Computed values

| compound | symmetry | case | theory | electronic density of states near the Fermi level (within about 0.2 eV) [states/eV per atom] | average electron speed at the Fermi level [10⁵ m/s] |
|---|---|---|---|---|---|
| Ta-Rh-Co-Zn compound TaRhCoZn | I-4m2 | pressurized to 5 GPa | hybrid DFT (HSE06) | 0.246 | 7.161 |